When SrCa3Hf4Sb8 in R-3m (at 4 GPa) is calculated with r²SCAN, the volume is 26.9 Å³/atom.

When C$_5$H$_{10}$F$_6$N$_2$O$_4$S$_2$ in P2$_1$/c is calculated with rVV10, the formation energy is -0.77 eV/atom.

When La$_2$GdAg in I4/mmm is calculated with PBEsol, the formation energy is -0.12 eV/atom.

When Pb2SnS3 in Amm2 (-1.5% uniaxial strain along [001], other dimensions held) is calculated with r2SCAN+rVV10, the hole mass (harmonic mean over directions) is 0.225 m_e, the energy relative to the unstrained cell is 1.207 meV/atom and the uniaxial stress, positive in tension is -0.986 GPa.

We ran PBEsol on WCr$_4$Mo$_2$ in R$\bar{3}$m and found that its formation energy is 0.08 eV/atom.

We ran SOGGA on ZrAu2Al in P63/mmc (-2.4% biaxial strain in the (0001) plane, other dimensions held) and found that its density of states within about 0.2 eV of the Fermi level is 0.496 states/eV per atom, its energy relative to the unstrained cell is 25.44 meV/atom and its mean in-plane stress, positive in tension is -10.00 GPa.

We ran PBEsol on W$_3$MoMn$_8$ in P3m1 and found that its density of states within about 0.4 eV of the Fermi level is 1.264 states/eV per atom.

When In$_4$Sb in P$\bar{3}$m1 is calculated with PET-MAD-S 1.6 (machine-learned potential), the volume is 26.5 Å³/atom.

When Ir2SbAsS2 in P21 is calculated with HSE06, the calculated band gap is 2.14 eV.

When SrSi2-type BaSi$_2$ (-1.2% (001) biaxial strain) is calculated with PET-OMat-S (machine-learned potential), the energy relative to the unstrained cell is 1.527 meV/atom and the mean in-plane stress, positive in tension is -0.836 GPa.

We ran r²SCAN on Mo$_2$ZnO$_4$ in Fd$\bar{3}$m (+0.75% [110] uniaxial strain) and found that its volume is 11.1 Å³/atom.

We ran SG4 on La4Zn2Al in R-3m and found that its formation energy is -0.18 eV/atom.

When Bi$_2$SbGaS$_6$ in R3m is calculated with r2SCAN+D3(BJ)-ATM, the volume is 23.9 Å³/atom.

When Mg$_3$Sn$_2$ZnO$_6$ in P4mm (at a pressure of 3 GPa) is calculated with MACE-MPA-0+D3(BJ) (machine-learned potential), the volume is 14.4 Å³/atom.

When VSn$_2$S$_6$ in R$\bar{3}$ is calculated with r2SCAN+rVV10, the volume is 21.4 Å³/atom.

When Cu$_3$Ag in Pmmn is calculated with PET-OMat-S (machine-learned potential), the volume is 13.3 Å³/atom.